AM05 gives cubic RbBH4 (space group F-43m) a calculated band gap E_g of 6.0 eV.